Calculated properties

formula  symmetry  functional  calculated least direct gap [eV]
NiBaF<sub>5</sub>  P4<sub>2</sub>/mmc  r²SCAN+U  1.94